* BiV3O9 (bismuth vanadium oxide) (C2/m): r²SCAN total magnetic moment per atom 0.0 μ_B/atom